DFT results

## NbTiSi₄ [Amm2], on the lattice of HfTiSi4
PBEsol results
DOS within ~0.2 eV of EF: 0.460 states/eV per atom